Calculated properties

Compound  Space group  Functional  Remark  Energy of formation [eV per atom]
Zn3Pt  P4/mmm, #123  SCAN+rVV10  -  -0.3
Mo4IrRh3  I4/mmm  HSE06  -  -0.3
ZrCuSiP  P4/nmm  rMS-RPBEl  doubtful: it includes the strain energy of another functional's geometry  -0.7
ZnAuTa2  Cmm2, #35  r2SCAN  -  -0.1